First-principles data

We ran GGA-PBEsol on antiperovskite Rb3AuO [Pm-3m, #221] (remark: without LO-TO splitting) and found that its highest optical phonon frequency at Γ is 181 cm^-1.
When W4GeSi7 [P4mm, #99] is calculated with r²SCAN, the ab-plane electron-phonon resistivity at room temperature is 13.49 μΩ-cm, the phonon resistivity ρ_ph parallel to c at room temperature is 9.262 μΩ-cm, the λ is 0.087 and the mean free path l_e of conduction electrons at room temperature is 46.07 nm.
When Hf2Mn3Ga [R-3m, #166] ((0001) in-plane biaxial strain of +0.5%) is calculated with PET-OMat-S (machine-learned potential), the cell volume per atom is 14.7 Å^3/atom.
When CaAg3Zn2 [P6/mmm, #191] is calculated with HSE06, the calculated bandgap energy is 0.00 eV.
When Nb4C3N [Cmmm, #65] is calculated with GGA-PBEsol, the calculated bandgap energy is 0.00 eV.
When Mn2AlSi [P4/mmm, #123] is calculated with r²SCAN (remark: doubtful: the cells may be in different spin or electronic states, so their differences needn't come from the stated change), the net magnetization is 0.68 μ_B/atom.
When ZnSc2HfO6 [R-3, #148] is calculated with GW (G₀W₀@PBEsol), the calculated bandgap energy is 6.32 eV.
When Ga3Al2P2Bi3 [R3m] is calculated with PET-MAD-S 1.6 (machine-learned potential), the formation energy from the elements is -0.13 eV per atom.
When InAl2 [I4/mmm, #139] is calculated with AM05, the cell volume per atom is 19.2 Å^3/atom.
When Ni2PtAl3 [Cmmm] (on the lattice of Ni2CuAl3) is calculated with r²SCAN+rVV10, the near-Fermi-level density of states (DOS, window half-width ≈ 0.2 eV) is 0.344 states/eV per atom.
We ran r²SCAN on Nb6Pt3Cu2Ni [C2/m] and found that its formation energy from the elements is -0.37 eV per atom.
When Mg3AlGaO6 [R3m, #160] is calculated with GGA-PBEsol, the static relative permittivity is 11.6.
When NaAlSnSe4 [I-4, #82] is calculated with GGA-PBEsol, the modulus of rigidity (Hill average) is 8.39 GPa, the Hill Young's modulus E_H is 21.83 GPa, the elastic modulus C11 is 36.22 GPa, the elastic modulus C12 is 9.50 GPa, the elastic modulus C13 is 15.12 GPa and the elastic modulus C33 is 18.87 GPa.
We ran GGA-PBEsol on Ga5P2As3 [C2, #5] and found that its electron effective mass m* is 0.06 m0.
We ran HSE06 on LuCuO2 [P63/mmc, #194] (in the YCuO2 lattice) and found that its calculated bandgap energy is 3.90 eV.
When TiNbPd4 [Pmmm, #47] is calculated with r²SCAN, the cell volume per atom is 15.4 Å^3/atom.